Simulation summary

1. Si(100)-(2×1):F with F–Si–Si–F dimers, surface Si atom (bonded to F and 3 Si, and to O of the adsorbate; 1.4 Å below the adsorbate-free surface's top heavy atom) beside reacted RuO4 (split into O2Ru (on Si) and 2 × O (on Si)), areal coverage of 0.85 per square nanometer: PBEsol ΔSCF on r²SCAN+rVV10 geometries (remark: its lab check passed, but had no case like this; other products may be lower) core-level Si 2p3/2 binding energy (from the vacuum level of the adsorbate-free surface, calibrated to one measured line) 106.88 eV, core-level Si 2p3/2 binding-energy shift (relative to the substrate's own line) 1.25 eV
2. bare (0001) β-Si3N4, surface Si atom (bonded to 3 N, and to Ru of the adsorbate; 0.2 Å below the adsorbate-free surface's top heavy atom) beside intact adsorbed Ru(EtCp)2, areal coverage of 0.67 per square nanometer: r²SCAN ΔSCF on r²SCAN+rVV10 geometries (remark: its lab check passed, but had no case like this; the surface is metastable, as it has a lower form; partly dissociated, with a bond stretched by over 18%) core-level Si 2p3/2 binding energy (from the vacuum level of the adsorbate-free surface, calibrated to one measured line) 106.30 eV, core-level Si 2p3/2 binding-energy shift (relative to the substrate's own line) -0.51 eV, initial-state part of the Si 2p3/2 shift (relative to the substrate's own line) -0.06 eV, final-state (screening) part of the Si 2p3/2 shift (relative to the substrate's own line) -0.45 eV